crystal & system & theory & remark & result \\
\hline
CdF2 (111) & top Cd atom (originally bonded to 7 F) carrying 1 HCOO (the surface has 1 F fewer), cell area 1.50 nm² & r2SCAN+rVV10 & a state may be metastable & q_Bader(Cd) 1.51 e; total net charge on the ligands (Bader) -0.69 e; displacement of the Cd atom toward the vacuum 0.00 Å; minimum bond length of the Cd atom to the surface 2.30 Å; CN of Cd to the surface (remaining bonds, excluding ligands) 6 \\
CdI2-type HfS2 & Cd(Hf) center & r2SCAN+rVV10 & this charge state isn't settled & Bader charge on Cd for defect charge state q = 0 0.91 e; Bader charge on Cd for defect charge state q = -2 0.99 e \\